First-principles data

orthorhombic ordered Hf$_{0.5}$Ti$_{0.5}$Si$_2$ (Pmma, orthorhombic)
functional: PBEsol
density of states within about 0.4 eV of the Fermi energy: 0.268 states/eV per atom

PtTe, (101)-oriented slab, thickness ≈ 14 Å, O substituted for the outermost Te
functional: r2SCAN
valence band maximum below the vacuum level: 5.51 eV

trigonal CoNiCuAl$_2$(11$\bar{2}$0) slab (P3m1, trigonal), slab thickness = 3.9 Å
functional: r2SCAN
density of states within about 0.2 eV of the Fermi energy: 0.669 states/eV per atom

monoclinic MgAg$_2$Zn$_6$ (C2/m, monoclinic)
functional: HSE06
density of states within about 0.4 eV of the Fermi energy: 0.222 states/eV per atom

hexagonal YRuGa (P$\bar{6}$m2, hexagonal), neutral point defect v$_{Y}$, 36-atom supercell, elemental reference states
functional: SOGGA
remark: doubtful: it includes the strain energy of another functional's geometry
formation energy: 4.24 eV

tetragonal Sc$_2$Ag$_3$ (I4/mmm, tetragonal)
functional: PET-OMat-S (machine-learned potential)
elastic constant C$_{44}$: 42.92 GPa
Poisson's ratio (Voigt–Reuss–Hill average): 0.330

LaYBi (P4/nmm)
functional: SevenNet-l3i5 (machine-learned potential)
G$_{VRH}$: 11.90 GPa
E$_{Hill}$: 33.14 GPa
elastic constant C$_{11}$: 58.55 GPa
elastic constant C$_{12}$: 51.51 GPa
elastic constant C$_{13}$: 37.68 GPa
elastic constant C$_{33}$: 97.18 GPa

trigonal Cd$_5$HgS$_2$Se$_4$ (P3, trigonal), point defect Sb$_{S}$ (next to 3 Cd and 1 Hg), 8.33% Sb substitution
functional: HSE06
theoretical largest spacing between adjacent energy levels near the Fermi level: 0.979 eV
theoretical HOMO-LUMO energy gap ΔE$_{HL}$: 0.000 eV